Computed values

[hybrid DFT (HSE06)] InSc6S4 (P2_1/m, no. 11), neutral scandium self-interstitial (Sc_i), 44-atom cell: density of electronic states g(E) within roughly 0.4 eV on either side of the Fermi level = 0.445 states/eV per atom
[optPBE-vdW] ZrMgO3 (Pnma, no. 62): CBM effective mass = 1.10 m₀
[PET-OMat-S+D3(BJ) (machine-learned potential)] Zn2CdMg2O5 (R-3m, no. 166), neutral cadmium antisite on the magnesium site (Cd_Mg), 40-atom cell, from the pure elements: defect formation energy = 4.12 eV
[HSE03] Pb2AlHf5 (1 0 1) (I4/mcm, no. 140), 4.9 Å film: calculated VBM–CBM gap = 0.00 eV